{"formula": "gaseous ZnI2", "case": "name: zinc diiodide", "xc": "r2SCAN-D4//ωB97X-D3(BJ)", "remark": "this method's mean absolute error is over its lab check's limit", "vertical ionisation energy (VIE) [eV]": 9.22}
{"formula": "gaseous BHCl", "case": "name: chlorohydridoboron", "xc": "PBE0-D3(BJ)//ωB97X-D3(BJ)", "remark": "not checked against measurements", "vertical ionisation energy (VIE) [eV]": 8.85, "vertical EA [eV]": 0.19, "adiabatic electron affinity E_ea [eV]": 0.51, "vertical detachment energy of the anion [eV]": 1.09}
{"formula": "gaseous Hdmae", "case": "name: 2-dimethylaminoethanol", "xc": "B2GP-PLYP-D3(BJ)//ωB97X-D3(BJ)", "vertical ionisation energy (VIE) [eV]": 8.81, "adiabatic ionisation potential (AIP) [eV]": 7.57}
{"formula": "gaseous GeCp2", "case": "name: bis(cyclopentadienyl)germanium", "xc": "ωB97M-V//ωB97X-D3(BJ)", "remark": "not checked against measurements", "vertical ionisation energy (VIE) [eV]": 8.00, "AIE (cation is a loosely bound fragment complex) [eV]": 7.20, "adiabatic EA (anion rearranges during geometry optimization) [eV]": 0.13, "anion VDE (rearranged anion structure) [eV]": 1.30}